{"formula": "orthorhombic zinc metatitanate (010)", "sg": "No. 36", "case": "slab thickness = 20.5 Å", "lab value": "bulk ZnTiO3 (R-3): band gap 3.06 eV", "xc": "HSE06", "calculated min. direct gap [eV]": 4.038}
{"formula": "PtSnSe", "case": "(100)-oriented slab, about 9 Å thick, with germanium in place of the outermost tin", "xc": "GGA-PBEsol", "remark": "doubtful: the gap is so narrow that the bands may be crossed or inverted", "calculated min. direct gap [eV]": 0.273}